First-principles data

Crystal	Space group	Case	Theory	Result
LiTaB3	#166	-	r²SCAN+rVV10	volume 10.3 Å³/atom
AlSi2C2N	Cmc21	-	DD-RSH-CAM	calculated band gap 4.15 eV
Sc5Hf2B13	#6	(10-1)-oriented surface	r²SCAN	surface energy 2.45 J/m2
δ-Pd2Al3	#164	-	r²SCAN+rVV10	calculated band gap 0.00 eV